Simulation summary

crystal & case & method & remark & ground-state intrinsic atomic orbital (IAO) charge on the zinc atom [e] \\
\hline
SiO$_{2}$ on InGaZnO$_{4}$ (both amorphous, model 2) & Zn atom (bonded to 3 O at 1.90 to 2.11 Å and 1 N at 1.96 Å; bonded to the added N; 1.3 Å into the amorphous InGaZnO4 from the interface) at an O vacancy with added N (charge +1; 2.2 Å into the amorphous InGaZnO4 from the interface) in a stack & HSE & one small model of the interface; includes a wider rearrangement of the stack; atoms move off their sites & 1.53 \\